Calculated properties

Task: estimate the HSE06 ΔSCF on r2SCAN+rVV10 geometries result for a surface N atom (bonded to 3 H and Si; donating an H bond to N, donating an H bond to O; level with the adsorbate-free surface's top heavy atom) beside reacted CF3COOH (split into C2F3O2 (with no bond to the surface) and H (on N)) on β-Si3N4(0001) with 6.0 NH2 and 6.0 NH per nm² (coverage 0.67 per nm²) (remark: its lab check passed, but had no case like this; other products may be lower).
Answer: binding energy E$_b$ of the nitrogen 1s level with respect to the vacuum level of the surface without adsorbates (calibrated to one measured line) 404.33 eV and ΔBE(N 1s) vs. the substrate peak 3.89 eV

Q: What does HSE06 on r2SCAN geometries give for SiGe (F-43m) at a substitutional Bi doping level of 3.7×10²⁰ cm⁻³ (Si-site dopant fraction x = 1.56%) (ordered alloy, periodic array of neutral dopants, at the undoped r2SCAN lattice, no spin-orbit coupling) (remark: not checked against measurements)?
A: The E$_c$(L) − E$_{CBM}$ in the undoped host is 0.427 eV and the dopant-induced change in the L-valley offset from the conduction band edge is -0.012 eV.

Q: What does transition-state theory on optB88-vdW//r2SCAN+rVV10 give for the reaction Hf(NO3)4 → HfN4O12* (with its ring open) at a full inhibitor layer of acetylacetone (enol) (bound by Hacac → C5H7O2* + ½ H2; 2.5 per nm²) on pristine Ru(0001) (1.57 nm² cell, gas at 10 Pa) (remark: not checked against measurements; from a constrained structure, not a true saddle; the inhibitors move aside, over an unknown barrier; the rate leaves out the wait in a deeper state, so may be far too fast; the top may be a constrained point on the way into the layer; with estimated vibrations)?
A: The log10 of the reverse rate constant in s⁻¹ at 250 °C is -22.1 and the log10 γ (γ = reaction probability per collision) at 250 °C is -3.5.

Task: estimate the PBE0-D3(BJ) result for gaseous CoBr.
Answer: μ 4.69 D, HOMO eigenvalue -6.16 eV, computed E$_{LUMO}$ − E$_{HOMO}$ 3.11 eV, zero-point correction 1.9 kJ/mol, standard entropy S° at 298 K 254 J/(mol K) and harmonic wavenumber of the most intense infrared absorption 313 cm-1

Task: estimate the r2SCAN-D4/SMD//B3LYP-D4 with 12 explicit outer waters result for the aqueous acid–base equilibrium [Ru(C$_2$H$_5$O$_7$P$_2$)(H$_2$O)$_4$] ⇌ H⁺ + [Ru(C$_2$H$_5$O$_7$P$_2$)(OH)(H$_2$O)$_3$]⁻ (ligand, in any protonation state: 1-hydroxyethane-1,1-diphosphonate) (remark: the same calculation in ωB97M-V/SMD missed its lab check; the method's mean absolute error on like measurements is 2.6 log units).
Answer: acid dissociation constant (pKa) at 25 °C 4.2

Task: estimate the HSE06 on r2SCAN+rVV10 geometries result for P21/c Hf$_{0.5}$Zr$_{0.5}$O$_2$ co-doped with 12.5% Gd and 6.25% Ge on the cation sublattice, charge-compensated by vacancies on 3.12% of O sites (stress-free, one quasi-random Hf13Zr13Gd4Ge2O62 cell) (remark: not checked against measurements).
Answer: energy relative to the polar o-phase (Pca2_1) -31.3 meV per formula unit

Task: estimate the HSE06-D3(BJ)//r2SCAN+rVV10 result for the reaction CH2* → CH* + H* (decomposition of an adsorbed fragment; the group's H moves to a surface Si atom that is bonded to its site) bridging neighbouring atoms of two dimers in one row (Si and Si) on Si(001) 2×1 surface without co-adsorbates (2.36 nm² cell) (remark: not checked against measurements; a state with two lone dangling bonds may have a lower, spin-polarized form).
Answer: reaction energy, E(products) − E(reactants) 0.99 eV

Q: What does CCSD(T)//ωB97X-D3(BJ) give for the gas-phase ion-pair formation e⁻ + Te(vinyl) → Te⁻ + C2H3⁺ + e⁻ (remark: not checked against measurements)?
A: The thermochemical threshold at 0 K is 9.35 eV.